When the SbHI + H channel of gas-phase SbH₂I dissociation is calculated with ωB97M-V//ωB97X-D3(BJ) (remark: not checked against measurements), the BDE at 0 K is 2.65 eV.
We ran CCSD(T)//ωB97X-D3(BJ) on the W(OH) + Cl channel of gas-phase WCl(OH) dissociation (remark: not checked against measurements; a ground state's spin is unsure) and found that its BDE at 0 K is 4.77 eV.
When Ru(OAc)₂ → Ru(OAc) + OAc (gas phase) is calculated with ωB97M-V//ωB97X-D3(BJ) (remark: not checked against measurements), the BDE at 0 K is 4.56 eV.
We ran B2GP-PLYP-D3(BJ)//ωB97X-D3(BJ) on the gas-phase dissociation BCl2(OMe) → BCl(OMe) + Cl (remark: not checked against measurements) and found that its BDE at 0 K is 5.07 eV.